{"formula": "CO adsorbed on Al-terminated Ni2Al3(10-11)", "xc": "optB88-vdW//rev-vdW-DF2", "remark": "the same calculation in rev-vdW-DF2 missed its lab check on binding energies", "ΔG_ads (harmonic approximation, 200 °C, 10 Pa) [eV]": -0.22, "ΔG_ads (harmonic approximation, 300 °C, 10 Pa) [eV]": 0.04, "ΔG_ads (harmonic approximation, 400 °C, 10 Pa) [eV]": 0.29}
{"formula": "BH2Cl adsorbed on Rh(100)", "xc": "rev-vdW-DF2", "remark": "this method missed its lab check on binding energies; some starts fell apart, so it may be short-lived", "ΔG_ads (harmonic approximation, 200 °C, 10 Pa) [eV]": -0.97, "ΔG_ads (harmonic approximation, 300 °C, 10 Pa) [eV]": -0.72, "ΔG_ads (harmonic approximation, 400 °C, 10 Pa) [eV]": -0.47}
{"formula": "Al(N(CH3)2)2Br adsorbed at the Al termination of D0₂₃ ZrAl3(110)", "xc": "rev-vdW-DF2", "remark": "this method missed its lab check on binding energies", "ΔG_ads (harmonic approximation, 200 °C, 10 Pa) [eV]": -1.44, "ΔG_ads (harmonic approximation, 300 °C, 10 Pa) [eV]": -1.12, "ΔG_ads (harmonic approximation, 400 °C, 10 Pa) [eV]": -0.80}
{"formula": "CO adsorbed on Al/Ru-terminated RuAl(110)", "xc": "rev-vdW-DF2", "remark": "this method missed its lab check on binding energies", "ΔG_ads (harmonic approximation, 200 °C, 10 Pa) [eV]": -1.12, "ΔG_ads (harmonic approximation, 300 °C, 10 Pa) [eV]": -0.89, "ΔG_ads (harmonic approximation, 400 °C, 10 Pa) [eV]": -0.67}
{"formula": "[CH3][N]1[SiH]2[N]([CH3])[C]12[CH3] adsorbed on Ni(111)", "xc": "rev-vdW-DF2", "remark": "this method missed its lab check on binding energies; some starts fell apart, so it may be short-lived", "ΔG_ads (harmonic approximation, 200 °C, 10 Pa) [eV]": -2.23, "ΔG_ads (harmonic approximation, 300 °C, 10 Pa) [eV]": -1.96, "ΔG_ads (harmonic approximation, 400 °C, 10 Pa) [eV]": -1.68}
{"formula": "adsorbed Al(C2H5)F2 on Al-terminated NiAl(100)", "xc": "optB88-vdW//rev-vdW-DF2", "remark": "the same calculation in rev-vdW-DF2 missed its lab check on binding energies", "ΔG_ads (harmonic approximation, 200 °C, 10 Pa) [eV]": -1.28, "ΔG_ads (harmonic approximation, 300 °C, 10 Pa) [eV]": -1.00, "ΔG_ads (harmonic approximation, 400 °C, 10 Pa) [eV]": -0.73}
{"formula": "Ru(chd)(CO)3 adsorbed on Ru(10-15)", "case": "chd: 1,3-cyclohexadiene", "xc": "rev-vdW-DF2", "remark": "this method missed its lab check on binding energies; some starts fell apart, so it may be short-lived", "ΔG_ads (harmonic approximation, 200 °C, 10 Pa) [eV]": -2.93, "ΔG_ads (harmonic approximation, 300 °C, 10 Pa) [eV]": -2.61, "ΔG_ads (harmonic approximation, 400 °C, 10 Pa) [eV]": -2.30}
{"formula": "Al(N(CH3)2)3 adsorbed on Al/Cu-terminated η2-CuAl(001) (axes b < c < a)", "xc": "rev-vdW-DF2", "remark": "this method missed its lab check on binding energies", "ΔG_ads (harmonic approximation, 200 °C, 10 Pa) [eV]": -1.52, "ΔG_ads (harmonic approximation, 300 °C, 10 Pa) [eV]": -1.22, "ΔG_ads (harmonic approximation, 400 °C, 10 Pa) [eV]": -0.92}
{"formula": "adsorbed MoOI3 on Si-terminated Mo5Si3(110)", "xc": "rev-vdW-DF2", "remark": "this method missed its lab check on binding energies", "ΔG_ads (harmonic approximation, 200 °C, 10 Pa) [eV]": -2.51, "ΔG_ads (harmonic approximation, 300 °C, 10 Pa) [eV]": -2.18, "ΔG_ads (harmonic approximation, 400 °C, 10 Pa) [eV]": -1.86}
{"formula": "SiF3CH3 adsorbed on Ni/Si-terminated NiSi(010) (axes b < a < c)", "xc": "r2SCAN+rVV10//rev-vdW-DF2", "remark": "the same calculation in rev-vdW-DF2 missed its lab check on binding energies", "ΔG_ads (harmonic approximation, 200 °C, 10 Pa) [eV]": 0.79, "ΔG_ads (harmonic approximation, 300 °C, 10 Pa) [eV]": 1.01, "ΔG_ads (harmonic approximation, 400 °C, 10 Pa) [eV]": 1.23}
{"formula": "CH3NH2 adsorbed on Pt(111)", "xc": "rev-vdW-DF2", "remark": "this method missed its lab check on binding energies", "ΔG_ads (harmonic approximation, 200 °C, 10 Pa) [eV]": -0.16, "ΔG_ads (harmonic approximation, 300 °C, 10 Pa) [eV]": 0.09, "ΔG_ads (harmonic approximation, 400 °C, 10 Pa) [eV]": 0.33}
{"formula": "CO adsorbed on the Si-terminated HfSi(210) surface (b < c < a)", "xc": "rev-vdW-DF2", "remark": "this method missed its lab check on binding energies", "ΔG_ads (harmonic approximation, 200 °C, 10 Pa) [eV]": -0.23, "ΔG_ads (harmonic approximation, 300 °C, 10 Pa) [eV]": 0.02, "ΔG_ads (harmonic approximation, 400 °C, 10 Pa) [eV]": 0.26}
{"formula": "Ti(C6H6)2 on a C54 TiSi2(131) surface terminated by both Si and Ti atoms (indexed with a < b < c)", "xc": "rev-vdW-DF2", "remark": "this method missed its lab check on binding energies", "ΔG_ads (harmonic approximation, 200 °C, 10 Pa) [eV]": -0.13, "ΔG_ads (harmonic approximation, 300 °C, 10 Pa) [eV]": 0.13, "ΔG_ads (harmonic approximation, 400 °C, 10 Pa) [eV]": 0.38}
{"formula": "Al(Me-amd)(CH3)2 surface species on Al/Rh-terminated RhAl(110)", "case": "Me-amd: N,N'-dimethylacetamidinate", "xc": "rev-vdW-DF2", "remark": "this method missed its lab check on binding energies", "ΔG_ads (harmonic approximation, 200 °C, 10 Pa) [eV]": 0.00, "ΔG_ads (harmonic approximation, 300 °C, 10 Pa) [eV]": 0.34}
{"formula": "chd adsorbed on Si/Ti-terminated Ti5Si3(0001)", "case": "chd: 1,3-cyclohexadiene", "xc": "rev-vdW-DF2", "remark": "this method missed its lab check on binding energies; the program warned about an electronic state", "ΔG_ads (harmonic approximation, 200 °C, 10 Pa) [eV]": -1.15, "ΔG_ads (harmonic approximation, 300 °C, 10 Pa) [eV]": -0.85, "ΔG_ads (harmonic approximation, 400 °C, 10 Pa) [eV]": -0.56}
{"formula": "AlH3 adsorbed on the Al/Cu-terminated (101) surface of θ-CuAl2", "xc": "rev-vdW-DF2", "remark": "this method missed its lab check on binding energies", "ΔG_ads (harmonic approximation, 200 °C, 10 Pa) [eV]": -0.37, "ΔG_ads (harmonic approximation, 300 °C, 10 Pa) [eV]": -0.13, "ΔG_ads (harmonic approximation, 400 °C, 10 Pa) [eV]": 0.11}